Computed values

We ran r2SCAN meta-GGA on Nb2V2PdIn (Cmmm) (1 + 1 superlattice) and found that its mean interatomic distance between vanadium and its 14 nearest neighbouring atoms is 2.950 Å.